Calculated properties

Si (space group Fd-3m), in compression along [111], other stresses relaxed by r²SCAN -> transverse strain perpendicular to the loading direction and to [1$\bar{1}$0] at 21% compressive strain 4.8 %, transverse strain perpendicular to the loading direction and to [1$\bar{1}$0] at 22% compressive strain 5.2 %
the reaction Al(CH3)Cl2* → AlCl2* + CH3* on Al/Ir-terminated IrAl(110) by RPBE//rev-vdW-DF2 (remark: an earlier saddle may be higher; only an estimate, as no saddle converged) -> energy barrier for the surface reaction from the adsorbed initial state 0.16 eV, E$_{TS}$ relative to the gas-phase reactant -0.77 eV
monoclinic HfO$_2$, vanadium at the hafnium position, μ$_{tot}$(q = +1) = 0 μB, μ$_{tot}$(q = 0) = 1 μB by HSE (remark: the host also self-traps holes; such energies were too low in their lab check) -> vertical emission energy for radiative hole capture at charge state 0 0.59 eV, vertical photoionisation energy for hole release from charge state +1 2.81 eV
the gas-phase dissociative electron attachment e⁻ + AlH(vinyl) → Al(vinyl)⁻ + H by r2SCAN-D4//ωB97X-D3(BJ) (remark: not checked against measurements) -> 0 K thermochemical threshold energy 1.79 eV
bcc Mo(110) / I4/mmm Pt2Si(112) junction, stack order bottom → top, 6:2 coincidence-lattice match, strained by at most 2.9%, twist angle 16° between consecutive crystals' close-packed rows by RPBE (remark: the same calculation in r2SCAN missed its lab check; an idealized interface) -> work of adhesion between lower molybdenum and upper Pt$_2$Si 2.99 J/m²
the gas-phase dissociative electron attachment e⁻ + GaF3(CO) → GaF2(CO) + F⁻ by B2GP-PLYP-D3(BJ)//ωB97X-D3(BJ) (remark: not checked against measurements) -> 0 K thermochemical threshold energy 2.10 eV
reaction chd* → cyclo[CH2CHCHCHCHCH]* + H* on Al-terminated γ-TiAl(110), chd: 1,3-cyclohexadiene by optB88-vdW//rev-vdW-DF2 (remark: not checked against measurements) -> surface reaction energy ΔE, each adsorbate in its own cell -0.31 eV
the gas-phase reaction SiH3(GeH3) → SiH3 + GeH3 by a collision-limit estimate on CCSD(T)//PBE0-D3(BJ) (remark: not checked against measurements) -> log10 of an upper bound on the high-pressure rate constant in s⁻¹ at 200 °C -15.7, log10 of an upper bound on the high-pressure rate constant in s⁻¹ at 300 °C -9.9, log10 of an upper bound on the high-pressure rate constant in s⁻¹ at 400 °C -5.8
beta-Si$_3$N$_4$, phosphorus at the silicon position (PSi), charge state +1, free-carrier scattering neglected, defect concentration 1 × 10²⁰ cm⁻³ by HSE06 (partly with r2SCAN force constants) + T-matrix and Boltzmann transport (remark: the same calculation in r2SCAN missed its lab check on dopants that give free carriers; the defect's scattering is probably a little low; this method makes the pure crystal's conductivity far too high) -> avg. phonon-defect scattering rate (ΔIFC only, f = 2 THz) 0.032 ns⁻¹, avg. phonon-defect scattering rate (ΔIFC only, f = 3 THz) 0.40 ns⁻¹, avg. phonon-defect scattering rate (ΔIFC only, f = 4 THz) 0.67 ns⁻¹, avg. phonon-defect scattering rate (ΔIFC only, f = 6 THz) 3.8 ns⁻¹, avg. phonon-defect scattering rate (ΔIFC only, f = 8 THz) 13 ns⁻¹, avg. phonon-defect scattering rate (ΔIFC only, f = 12 THz) 26 ns⁻¹
gaseous Mo(CO)4(PMe3)⁺, doublet, cation of: tetracarbonyl(trimethylphosphine)molybdenum by ωB97X-D3(BJ) -> highest integrated spin density on one carbonyl ligand (Hirshfeld partitioning) 0.12, Hirshfeld spin population on the PMe3 ligand 0.05
the gas-phase dissociation GeF4(PMe3) → GeF3(PMe3) + F by ωB97M-V//ωB97X-D3(BJ) (remark: not checked against measurements) -> bond dissociation energy (BDE) at 0 K 5.17 eV
rocksalt-structured MgO/BeO superlattice with (110) interfaces, 7 and 1 cation planes in turn, stress-free, space group Pm, pseudocubic axes a ≤ b, single domain at 0 K and fixed strain by DFT-LDA (remark: not checked against measurements; r2SCAN+rVV10 misses the rise in permittivity seen in real (Be,Mg)O films) -> isotropic average of the static dielectric tensor 9.34, static dielectric constant along the stacking direction 8.89, static dielectric tensor component ε$_{aa}$ 9.16, static dielectric tensor component ε$_{bb}$ 9.16, c-axis static κ 9.68